DFT results

compound & space group & case & theory & result \\
\hline
cubic nickel(II) oxide & - & (100) slab & the study of adsorption in HSE06+D4 (starting from r²SCAN's structures) & adsorption energy of O by HSE06+D4 3.80 eV; adsorption energy of OH by HSE06+D4 1.83 eV; adsorption energy of O less that of OH by HSE06+D4 1.97 eV \\
Li2Ni2B & Immm & - & r²SCAN & formation energy -0.16 eV/atom \\
tetragonal AgAlSnSe$_{4}$ & I-4, No. 82 & Al-site Be & r²SCAN, against HSE06's band edges & defect's donor level, below the conduction-band bottom 1.67 eV; defect's acceptor level, above the valence-band top 0.37 eV; defect's deepest level, from the nearer band edge 0.37 eV; peak of the defect's emission 1.74 eV; defect's classical barrier to capture 9.53 eV \\
monoclinic PbIn$_{16}$Se$_{7}$S$_{16}$ & C2, No. 5 & - & HSE & net magnetic moment 0.00 μB/atom \\